First-principles data

W2SiC in #44 was studied in LDA, where its density of states N(E) averaged over approximately EF ± 0.4 eV equals 0.288 states/eV per atom.
Pd9AgAu2 in #164 was studied in r2SCAN+SOC, where its density of states N(E) averaged over approximately EF ± 0.4 eV equals 1.152 states/eV per atom and its E_mix (ref. Pd3Ag and Pd3Au, both Pm-3m) equals -2.912 meV/atom.
Li2LaPd2 in #69 was studied in optB88-vdW, where its density of states N(E) averaged over approximately EF ± 0.4 eV equals 0.404 states/eV per atom.
Within BEEF-vdW, TiNbNi8Ga2 in #2 (remark: doubtful: the average over energy may be far from the value at the Fermi level itself, and can even change the other way) is found to have a density of states N(E) averaged over approximately EF ± 0.4 eV of 0.733 states/eV per atom.